DFT results

Zr₄SnPN₂ (P-6m2) / r2SCAN+SOC / cell volume per atom: 16.3 A^3/atom
Mg3HgO4 (P-43m) / DFT (PBEsol) / lowest zone-center optical phonon frequency (negative if imaginary): 92.67 1/cm / birefringence Δn (ne − no): 0.000
TaTi2C (P63/mmc) / DFT (PBEsol) / electronic DOS in a window of about ±0.2 eV centered on the Fermi energy: 0.917 states/eV per atom
BaZn₂AgSi (I4mm) / PET-OMAD-S (machine-learned potential) / lowest zone-center optical phonon frequency (negative if imaginary): 79.63 1/cm